Calculated properties

compound; space group; theory; remark; formation energy [eV per atom]
CaSr2NAs; Imma; DFT (PBEsol); -; -1.02
GaAu2RhSc4; R-3m; AM05; doubtful: it includes the strain energy of another functional's geometry; -0.77